Computed values

Formula & Symmetry & System & Method & Remark & Result \\
\hline
O7 Rh1 Sb1 Y2 & Imma, no. 74 & electrons & HSE06+SOC & - & largest ratio of power factor to scattering time at room temperature 3.9 ×10¹⁰ W/(m K² s); largest ratio of power factor to scattering time at 600 K 11 ×10¹⁰ W/(m K² s); largest ratio of power factor to scattering time at 900 K 19 ×10¹⁰ W/(m K² s) \\
Ca2LaInTe4 & P2/m & - & r²SCAN+rVV10 & - & average phonon wavenumber 102 cm⁻¹; T_D derived from the average phonon frequency 196 K; largest phonon band gap 0 cm⁻¹; zero-point energy 19.0 meV per atom; specific heat capacity at constant volume c_V (T = 298 K) 0.231 kJ/(kg K) \\
CuIn3P2Te2 & P-4m2 & electrons & r²SCAN+SOC & The undoped crystal's own electrons and holes change the coefficient by 10 μV/K or more up to 10¹⁸ per cm³ at 600 K and up to 10¹⁹ at 900 K, and the second set's often at heavier doping and lower temperature too. Those values hang on the gap, and on giving electrons and holes the same relaxation time. r2SCAN usually makes a gap too narrow. HSE06 gives these bands a gap of 0.66 eV & peak thermoelectric power factor per relaxation time at room temperature for a thermopower magnitude of 100 μV/K or more 0.79 ×10¹⁰ W/(m K² s); peak thermoelectric power factor per relaxation time at 600 K for a thermopower magnitude of 100 μV/K or more 2.9 ×10¹⁰ W/(m K² s) \\
C1 Ca1 F1 K1 O3 & P-6m2, no. 187 & electrons & HSE06+SOC & - & thermoelectric power at 900 K and a carrier density of 1e+18 cm⁻³ -572 μV/K; thermoelectric power at 900 K and a carrier density of 1e+19 cm⁻³ -375 μV/K; thermoelectric power at 900 K and a carrier density of 1e+20 cm⁻³ -187 μV/K \\
ordered AgGa0.5Al0.5Te2 & I-4, no. 82 & - & r²SCAN and r²SCAN+rVV10 & - & static ε_r 10.7 \\
perovskite Mn2CrSbO6 & - & for T = 600 K & r²SCAN+U & - & median mean free path of heat-carrying phonons 15 nm; median v_g of heat-carrying phonons 3.5 km s⁻¹; median lifetime of heat-carrying phonons 3.6 ps \\
α-SnS & Pnma & - & r²SCAN+rVV10 & - & r.m.s. amplitude of vibration of tin parallel to the a axis at 298 K 0.137 Å; RMS atomic displacement (Sn, b axis, 298 K) 0.114 Å; root-mean-square displacement of tin along the c axis at 298 K 0.124 Å; r.m.s. amplitude of vibration of sulfur parallel to the a axis at 298 K 0.141 Å; RMS atomic displacement (S, b axis, 298 K) 0.104 Å; root-mean-square displacement of sulfur along the c axis at 298 K 0.106 Å \\
SrCaSn2O6 & Pmc21 & at 300 K & r2SCAN & - & cubic anharmonic force as a percentage of the harmonic force at classical thermal displacements 15; percent 4-phonon contribution to τ⁻¹ of heat-carrying phonons 9; percentage contribution of tunneling to thermal conductivity 11 \\